Simulation summary

At the PBEsol level, TaH (space group P4/nmm) shows a net magnetic moment of 0.00 μB/atom. According to r2SCAN, YbCdSn (space group P-62m) has a net magnetic moment of 0.00 μB/atom. According to r2SCAN, rhombohedral Sr2Pd3Pt (space group R-3m) has a net magnetic moment of 0.00 μB/atom. At the r2SCAN level, rhombohedral Li2BaZn2 (space group R-3m) shows a net magnetic moment of 0.00 μB/atom. According to PBEsol, FrUTaO6 (space group P21) has a net magnetic moment of 0.00 μB/atom. At the r2SCAN level, trigonal LiCu2AlP2 (space group P-3m1) shows a net magnetic moment of 0.00 μB/atom. At the r2SCAN level, orthorhombic Y3Ni (space group Pnma) shows a net magnetic moment of 0.18 μB/atom. According to r2SCAN, monoclinic Li2MoF5 (space group C2/m) has a net magnetic moment of 0.00 μB/atom. At the r2SCAN level, monoclinic RbMoO3F (space group P2) shows a net magnetic moment of 0.00 μB/atom. According to r2SCAN, tetragonal NaMg4Tl4Pb (space group P4/m) has a net magnetic moment of 0.00 μB/atom. According to HSE06, SrGaSnH (space group P3m1) has a net magnetic moment of 0.00 μB/atom. At the r2SCAN level, C14 YMg2 (space group P63/mmc) shows a net magnetic moment of 0.00 μB/atom. According to r2SCAN+rVV10, BeAl2Te4 (space group I-4) has a net magnetic moment of 0.00 μB/atom. At the r2SCAN level, Ra2SrHf3O9 (space group P21/c) shows a net magnetic moment of 0.00 μB/atom. According to PBE, orthorhombic Hf2TaN4 (space group Cmmm) has a net magnetic moment of 0.00 μB/atom. According to r2SCAN+rVV10, orthorhombic KMgAlF6 (space group Imma) has a net magnetic moment of 0.00 μB/atom.